Simulation summary

The (1 0 1) facet of L10 AuCu [P4/mmm] was studied in RPBE (remark: relaxed again to a volume 8% larger than its try's), where its adsorption energy of N by RPBE equals 2.23 eV.
The (1 1 1) facet of C15 Pd2Ca [Fd-3m] was studied in RPBE, where its adsorption energy of N by RPBE equals 0.79 eV.
Within RPBE, the (1 1 0) facet of chalcopyrite BeGeAs2 is found to have an adsorption energy of N by RPBE of 0.61 eV.
The (0 1 0) facet of Sn4Rh5Ba2 [Fmmm] was studied in RPBE, where its adsorption energy of N by RPBE equals 0.62 eV.
The (1 1 0) facet of PtMo2As [C2/m] (slab: large) was studied in RPBE, where its adsorption energy of N by RPBE equals -0.39 eV, its adsorption energy of O by RPBE equals -0.72 eV and its adsorption energy of N less that of O by RPBE equals 0.326 eV.
The (103) surface of Ta2RhH2 [I4/mmm] was studied in RPBE, where its adsorption energy of N by RPBE equals -1.67 eV.
The (0 0 1) facet of Ru6HfCaB4 [Pmmm] was studied in RPBE, where its adsorption energy of N by RPBE equals -1.22 eV.
Within RPBE, the (10-11) facet of SrGa2 (strontium digallide) [P6/mmm] is found to have an adsorption energy of N by RPBE of 0.07 eV.
Within RPBE, the (0 0 1) facet of InTcZr2 [P4/mmm] is found to have an adsorption energy of N by RPBE of -2.28 eV.
The (1 0 0) facet of antiperovskite SnNd3N [Pm-3m] was studied in RPBE, where its adsorption energy of N by RPBE equals -1.50 eV.
The (3 0 1) facet of Ni8Co [I4/mmm] was studied in RPBE, where its adsorption energy of N by RPBE equals 0.07 eV.
The (1 1 3) facet of Ga8CoSc2 [P4/mmm] was studied in RPBE, where its adsorption energy of N by RPBE equals -0.18 eV.
The (2 0 -1) facet of Ga3RhCa3 [C2/m] was studied in RPBE, where its adsorption energy of N by RPBE equals -0.55 eV.
The (100) surface of Mn11Sn8 [Pnma] was studied in RPBE, where its adsorption energy of N by RPBE equals -1.36 eV.
Within RPBE, the (0001) surface of Fe2Si [P-3m1] is found to have an adsorption energy of N by RPBE of -0.16 eV.
The (2 0 -1) facet of Ga3PdCa2 [Cm] was studied in RPBE, where its adsorption energy of N by RPBE equals -0.32 eV.
Within RPBE, the (0 1 2) facet of NiHf2P [P21/m] is found to have an adsorption energy of N by RPBE of -1.67 eV, an adsorption energy of O by RPBE of -2.08 eV and an adsorption energy of N less that of O by RPBE of 0.41 eV.
The (01-18) surface of ScTi3N4 [R-3m] was studied in RPBE, where its adsorption energy of N by RPBE equals 1.24 eV.
Within RPBE, the (0 0 1) facet of GaCu2Ca2 [Immm] is found to have an adsorption energy of N by RPBE of -0.27 eV.
Within RPBE, the (10-10) surface of Eu3Ge5 [P-62m] is found to have an adsorption energy of N by RPBE of -0.10 eV.
The (1 3 0) facet of ZnTi4N2 [Cmcm] was studied in RPBE, where its adsorption energy of N by RPBE equals -2.33 eV.
Within RPBE, the (0 0 1) facet of Cd3AuSr4 [Pmm2] is found to have an adsorption energy of N by RPBE of -0.13 eV.
The (1 0 1) facet of Ru2PrB [Pnma] was studied in RPBE, where its adsorption energy of N by RPBE equals -1.35 eV.
RhTmSb [Pnma] was studied in RPBE (remark: −0.07 eV and −0.32 eV on other faces), where its adsorption energy of N by RPBE equals -1.55 eV.